DFT results

- the reaction WOCl2* → WOCl* + Cl* on Si-terminated tetragonal WSi2(112): harmonic transition-state theory on rev-vdW-DF2 (remark: this method missed its lab check on barriers) log10 of the forward rate constant in s⁻¹ (200 °C) 11.6, log10 of the forward rate constant in s⁻¹ (300 °C) 11.8, log10 of the forward rate constant in s⁻¹ (400 °C) 12.0, log10 of the backward rate constant in s⁻¹ (300 °C, per site at unit coverages) 2.6
- interstitial O in amorphous InGaZnO4, Fermi level at the conduction band minimum, against ½O2: r2SCAN (remark: a learned potential made the glass; not checked against measurements, and a related check on crystals missed) standard deviation over sites of the formation energy (charge 0) 0.20 eV, standard deviation over sites of the formation energy (charge -2) 0.27 eV
- 4H-silicon carbide, Ta interstitial, 4H polytype, charge +1, atom: Ta with 6 C at 2.12 to 2.47 Å and 6 Si at 2.26 to 2.65 Å, part of the defect: HSE06 ΔSCF on r2SCAN geometries (remark: such values missed their lab check, which had only other elements; the frozen core may make Ta's shifts 10 to 20% too large) core-level Ta 4f binding-energy shift (relative to Ta on Si's site at charge +1) -2.89 eV
- additional antimony atom in the amorphous Ta₂N matrix, starting positions at the largest voids, after relaxation, mean over sites: r2SCAN (remark: not checked against measurements; a learned potential made the glass; the glass settled further at some sites) solution energy (against bulk Sb) 0.41 eV
- R3m-phase InGaZnO₄ doped on the In site at Ce/(Ce + In) = 25 at.% (3.1×10²¹ Ce atoms/cm³), crystal with separate Ga and Zn layers, neutral dopants in a periodic supercell, undoped r2SCAN lattice parameters, without SOC: r2SCAN (remark: not checked against measurements; dopant states pin the Fermi level, so the carrier count is an estimate) magnetic moment per dopant 0.79 μB, magnetic moment on Ce 0.73 μB, magnetic moment on Ce's neighbors -0.04 μB
- gaseous SiH(PH3), name: hydrido(phosphine)silicon: ωB97M-V//ωB97X-D3(BJ) (remark: not checked against measurements) adiabatic ionization energy 6.75 eV
- fragmentation of an isolated Al(NCO)₃ molecule into Al(NCO)₂⁻ and NCO upon electron attachment: ωB97M-V//ωB97X-D3(BJ) (remark: not checked against measurements) thermochemical threshold energy at 0 K 2.92 eV
- wurtzite ZnO [P63mc], interstitial As, with the pure elements as reservoirs: r2SCAN with HSE06 band edges (remark: a lower state may be missing; an unsure finite-size correction; not checked against measurements) formation energy with Fermi level in mid gap 2.83 eV, most stable charge with Fermi level in mid gap 3 e
- Mo(110) with half a monolayer of O adsorbed at three-fold hollows in a (2×1) pattern, O atom (bonded to Mo, and to 2 Mo of the surface) of intact adsorbed MoO2Cl2, surface coverage 0.89 nm⁻²: PBEsol ΔSCF on r2SCAN+rVV10 geometries (remark: its lab check passed, but had no case like this; partly dissociated, with a bond stretched by over 18%) core-level O 1s binding energy (from the Fermi level, calibrated to one measured line) 530.89 eV
- reaction Rh(acac)3* → Rh(CH3C(O)CHC(CH2)O)(acac)2* + H* on Rh(111) precovered with 15.9 Si per nm², 1.57 nm² cell, acac: acetylacetonate: harmonic transition-state theory on optB88-vdW//rev-vdW-DF2 (remark: the same calculation in rev-vdW-DF2 missed its lab check on clean surfaces' barriers) log10 of the forward rate constant in s⁻¹ (200 °C) -4.1, log10 of the forward rate constant in s⁻¹ (300 °C) -1.3, log10 of the forward rate constant in s⁻¹ (400 °C) 0.6, log10 of the backward rate constant in s⁻¹ (300 °C, per site at unit coverages) -10.6, log10 of the reaction probability per collision from the gas (300 °C) -13.2
- hydroxylated α-cristobalite SiO₂(101) with 4.9 single silanols per nm², reaction O-MoCl4* + AlEt3 → O-MoEtCl3* + AlEt2Cl (ligand swap with a co-reactant; following O-H* + MoCl5 → O-MoCl4* + HCl; the grafted Mo is bonded to one O of the surface), cell cross-section 1.63 nm² parallel to the surface: RPBE//r2SCAN+rVV10 (remark: not checked against measurements) adsorption energy before reaction (negative if bound) 0.33 eV, reaction energy (from the separated reactants to the separated products) -0.65 eV, reaction energy (from the separated reactants to the separated products, at the best site found) -0.73 eV, reaction energy (from the separated reactants to the adsorbed products, before desorption) -0.49 eV, desorption energy of the gaseous product -0.16 eV
- monoclinic ZrO₂, space group P21/c, anion-doped with nitrogen (3.12% of anion sites) and containing 1.56% compensating oxygen vacancies, Zr₃₂O₆₁N₂ cell at its equilibrium lattice parameters: r2SCAN (remark: not checked against measurements) energy relative to the polar Pca21 phase -56.6 meV per formula unit